DFT results

With MS-B86bl, we obtain for a neutral Mo-on-Ni antisite in SrMoNiP2 [I-4m2] (25-atom cell, from the pure elements) (remark: doubtful: it includes the strain energy of another functional's geometry) a defect formation energy of 1.09 eV.
Calculations on a neutral Pb vacancy in PbN2S2 [P212121] (40-atom cell, from the pure elements) with DFT (LDA) (remark: doubtful: it includes the strain energy of another functional's geometry) yield a defect formation energy of 2.70 eV.
Calculations on a neutral iron antisite on the aluminum site (FeAl) in FeAlSi (iron aluminum silicide) [I4mm] (27-atom cell, chemical potentials of the pure elements) with DFT-PBEsol yield a defect formation energy of 0.21 eV.
With DFT (r2SCAN), we obtain for a neutral Hf vacancy in HfN [P63/mmc] (36-atom cell, N-rich) a defect formation energy of -0.36 eV.
Calculations on a neutral vacant palladium site (VPd) in intermetallic SrPd2In [R-3m] (32-atom cell, chemical potentials of the pure elements) with hybrid DFT (HSE06) (remark: doubtful: it includes the strain energy of another functional's geometry) yield a defect formation energy of 1.32 eV.
With PET-OMAD-S+D3(BJ) (machine-learned potential), we obtain for neutral hydrogen at an interstitial site (H_i) in Cd2Mg2S3Se [Cmmm] (32-atom cell, chemical potentials of the pure elements) a defect formation energy of 0.93 eV.
Calculations on a neutral rhodium antisite on the germanium site (RhGe) (3-fold site) in Ca3Pt2Rh2Ge4 (calcium platinum rhodium germanide) [Immm] (33-atom cell, chemical potentials of the pure elements) with r²SCAN+SOC (remark: doubtful: it includes the strain energy of another functional's geometry) yield a defect formation energy of 0.96 eV.
Calculations on a neutral vacant iron site (VFe) (14-fold site) in Fe12B5Si [Immm] (36-atom cell, chemical potentials of the pure elements) with DFT-PBEsol yield a defect formation energy of 2.28 eV.
Calculations on a neutral vacant silver site (VAg) in Ca2RhAgN (calcium rhodium silver nitride) [P4/mmm] (30-atom cell, chemical potentials of the pure elements) with DFT (r2SCAN) yield a defect formation energy of 0.49 eV.
Calculations on a neutral vacant selenium site (VSe) (site 1 of 4) in ZnCd5Se4Te2 [Cm] (36-atom cell, chemical potentials of the pure elements) with DFT-PBEsol yield a defect formation energy of 2.67 eV.
Calculations on a neutral tantalum antisite on the cobalt site (TaCo) (next to 8 Co, 2 Nb, 1 Ta and 1 W) in intermetallic TaNbWCo9 [Amm2] (24-atom cell, chemical potentials of the pure elements) with DFT (r2SCAN) yield a defect formation energy of 1.33 eV.
With hybrid DFT (HSE06), we obtain for a neutral vacant tin site (VSn) (7-fold site) in intermetallic SrAu3Sn2 [P-1] (24-atom cell, chemical potentials of the pure elements) (remark: doubtful: it includes the strain energy of another functional's geometry) a defect formation energy of 1.07 eV.